Simulation summary

Crystal	Symmetry	Functional	Energy of mixing from W4S5Te3 and Nb4S5Te3 in the Cm structure [meV/atom]
Nb3WS5Te3	Cm	PBE+D3(BJ)	6.391